Calculated properties

According to r2SCAN+rVV10, Sc3TaN4 (Cmmm, No. 65) has a ρ_calc of 7.05 g/cm^3, an energy relative to the most stable decomposition products of 35 meV atom⁻¹, an atomization energy per atom of 7.08 eV/atom and a density of states at the Fermi energy of 0.21 per eV per atom.
At the r²SCAN level, Li2PrAlO4 (I-42m, No. 121) shows a ρ_calc of 4.64 g/cm^3 and an energy relative to the most stable decomposition products of 16 meV atom⁻¹.
According to r2SCAN+rVV10, Ta2Ir2GaSb (I-42d, No. 122) has a ρ_calc of 13.85 g/cm^3, an energy relative to the most stable decomposition products of -50 meV atom⁻¹ and an atomization energy per atom of 6.91 eV/atom.
According to r²SCAN, Rb2Ba3Mo3Re2O20 (I-4, No. 82) has a ρ_calc of 4.87 g/cm^3, an energy relative to the most stable decomposition products of 22 meV atom⁻¹ and an atomization energy per atom of 5.67 eV/atom.
At the PBEsol level, Ba2Zr2Al7Bi (P-3m1, No. 164) shows a ρ_calc of 4.64 g/cm^3, an energy relative to the most stable decomposition products of 160 meV atom⁻¹ and a density of states at the Fermi energy of 0.37 per eV per atom.
At the r²SCAN level, Sc4Zr2Ti3Al19 (Pmmm) shows a ρ_calc of 3.55 g/cm^3, an energy relative to the most stable decomposition products of 36 meV atom⁻¹, an atomization energy per atom of 4.41 eV/atom and a density of states at the Fermi energy of 0.37 per eV per atom.
At the r2SCAN+rVV10 level, K2PdSb2 (Cmcm, No. 63) shows a ρ_calc of 4.20 g/cm^3, an energy relative to the most stable decomposition products of 119 meV atom⁻¹, an atomization energy per atom of 2.82 eV/atom and a density of states at the Fermi energy of 0.42 per eV per atom.
At the r²SCAN level, Mn2Pd5In (Pbam, No. 55) shows a ρ_calc of 10.14 g/cm^3, an energy relative to the most stable decomposition products of 1 meV atom⁻¹, an atomization energy per atom of 4.20 eV/atom and a density of states at the Fermi energy of 0.22 per eV per atom.
At the r²SCAN level, LiCuBeSnS4 (I-4) shows a ρ_calc of 3.58 g/cm^3, an energy relative to the most stable decomposition products of 9 meV atom⁻¹ and an atomization energy per atom of 3.89 eV/atom.
According to r²SCAN, Au2GaGe3As (Pmma) has a ρ_calc of 8.32 g/cm^3, an energy relative to the most stable decomposition products of 64 meV atom⁻¹, an atomization energy per atom of 3.52 eV/atom and a density of states at the Fermi energy of 0.20 per eV per atom.
According to r²SCAN, MgNi3Cu2 (R3m, No. 160) has a ρ_calc of 7.42 g/cm^3, an energy relative to the most stable decomposition products of 106 meV atom⁻¹, an atomization energy per atom of 3.89 eV/atom and a density of states at the Fermi energy of 0.73 per eV per atom.
According to r²SCAN, CoBe4Si (P-6m2, No. 187) has a ρ_calc of 4.00 g/cm^3, an energy relative to the most stable decomposition products of 82 meV atom⁻¹, an atomization energy per atom of 4.19 eV/atom and a density of states at the Fermi energy of 0.30 per eV per atom.
At the r2SCAN+rVV10 level, Bi4MgS7 (Cm, No. 8) shows a ρ_calc of 6.04 g/cm^3, an energy relative to the most stable decomposition products of 69 meV atom⁻¹ and an atomization energy per atom of 3.39 eV/atom.
According to r2SCAN+rVV10, Na2Si7As6 (C2/m, No. 12) has a ρ_calc of 3.30 g/cm^3, an energy relative to the most stable decomposition products of 16 meV atom⁻¹ and an atomization energy per atom of 3.85 eV/atom.
According to r2SCAN+rVV10, vanadium pentafluoride (VF5) (P-4, No. 81) has a ρ_calc of 1.36 g/cm^3, an energy relative to the most stable decomposition products of 33 meV atom⁻¹ and an atomization energy per atom of 4.48 eV/atom.
According to r²SCAN, Zr8C6Bi5 (P2/m, No. 10) has a ρ_calc of 8.19 g/cm^3, an energy relative to the most stable decomposition products of 66 meV atom⁻¹ and an atomization energy per atom of 6.12 eV/atom.
According to r²SCAN, Mo3IrPtB3 (R3m, No. 160) has a ρ_calc of 11.71 g/cm^3, an energy relative to the most stable decomposition products of 303 meV atom⁻¹, an atomization energy per atom of 6.19 eV/atom and a density of states at the Fermi energy of 0.65 per eV per atom.
At the r2SCAN+rVV10 level, KLiPt3Zn2Al3 (P4/nmm, No. 129) shows a ρ_calc of 7.84 g/cm^3, an energy relative to the most stable decomposition products of 101 meV atom⁻¹, an atomization energy per atom of 4.20 eV/atom and a density of states at the Fermi energy of 0.34 per eV per atom.
According to r²SCAN, TiTaN3 (R3c) has a ρ_calc of 8.17 g/cm^3, an energy relative to the most stable decomposition products of 132 meV atom⁻¹ and an atomization energy per atom of 6.74 eV/atom.
At the r²SCAN level, Cs3LiSi4 (Pnma, No. 62) shows a ρ_calc of 3.13 g/cm^3, an energy relative to the most stable decomposition products of -1 meV atom⁻¹ and an atomization energy per atom of 2.98 eV/atom.
At the r²SCAN level, Ra2CeRuO6 (Fm-3m, No. 225) shows a ρ_calc of 8.49 g/cm^3, an energy relative to the most stable decomposition products of 1 meV atom⁻¹ and an atomization energy per atom of 5.72 eV/atom.
At the r2SCAN+U+rVV10 level, copper(II) chromate (CuCrO4) (P-1, No. 2) shows a ρ_calc of 3.58 g/cm^3 and an energy relative to the most stable decomposition products of 41 meV atom⁻¹.
At the r2SCAN+rVV10 level, CuZr16Br31 (R3m, No. 160) shows a ρ_calc of 5.61 g/cm^3 and an atomization energy per atom of 4.47 eV/atom.
At the r2SCAN+U+rVV10 level, PbFe7(SO4)8(OH)7·H2O (P1, No. 1) shows a ρ_calc of 3.62 g/cm^3.
At the r²SCAN level, CaHgSe2 (Pnnm, No. 58) shows a ρ_calc of 5.92 g/cm^3, an energy relative to the most stable decomposition products of 16 meV atom⁻¹ and an atomization energy per atom of 3.18 eV/atom.
At the HSEsol level, Pm31YbN31S (P-1, No. 2) shows a ρ_calc of 8.19 g/cm^3 and an energy relative to the most stable decomposition products of 10 meV atom⁻¹.
At the r²SCAN level, Pd5Ge4 (R-3, No. 148) shows a ρ_calc of 9.62 g/cm^3, an energy relative to the most stable decomposition products of 115 meV atom⁻¹, an atomization energy per atom of 4.34 eV/atom and a density of states at the Fermi energy of 0.35 per eV per atom.
According to r²SCAN, V7Hg2 (I4/mmm, No. 139) has a ρ_calc of 9.08 g/cm^3, an atomization energy per atom of 3.68 eV/atom and a density of states at the Fermi energy of 0.886 per eV per atom.
According to r²SCAN, TiGeSb (P4/nmm, No. 129) has a ρ_calc of 7.13 g/cm^3, an atomization energy per atom of 4.15 eV/atom and a density of states at the Fermi energy of 0.409 per eV per atom.
According to r²SCAN, Cs2LiAlCl6 (Fm-3m, No. 225) has a ρ_calc of 3.31 g/cm^3, an energy relative to the most stable decomposition products of 38 meV atom⁻¹ and an atomization energy per atom of 3.52 eV/atom.
Experimentally, MnSiN2 (Pna21) has a density of 4.22 g/cm³ (β-NaFeO2 type, directly measured, not X-ray). At the r²SCAN level, MnSiN2 (Pna21) shows a ρ_calc of 4.31 g/cm^3, an energy relative to the most stable decomposition products of 7 meV atom⁻¹ and an atomization energy per atom of 5.41 eV/atom.
According to r2SCAN+rVV10, Ca5Ag4Mg5F24 (P2_1/c, No. 14) has a ρ_calc of 4.30 g/cm^3, an energy relative to the most stable decomposition products of 22 meV atom⁻¹ and an atomization energy per atom of 4.88 eV/atom.